{"compound": "low-cristobalite SiO2 (101) facet terminated by single silanols at 4.9/nm²", "system": "C atom (in C4H11O2Si; bonded to 3 H and C) of the adsorbed product of the step O-Si(nPr)(OMe)2* + H2O → O-Si(nPr)(OH)(OMe)* + MeOH (earlier: Si(nPr)(OMe)3 binds at O-H and loses OMe as MeOH), coverage 0.61 per nm²", "method": "r²SCAN ΔSCF on r²SCAN+rVV10 geometries", "remark": "not checked against measurements; the product may have lower forms", "core-level C 1s binding-energy shift (relative to C bonded to 3 H and C in gaseous Si(nPr)(OMe)3) [eV]": -0.34, "initial-state part of the C 1s shift (relative to C bonded to 3 H and C in gaseous Si(nPr)(OMe)3) [eV]": 0.37, "final-state (screening) part of the C 1s shift (relative to C bonded to 3 H and C in gaseous Si(nPr)(OMe)3) [eV]": -0.71}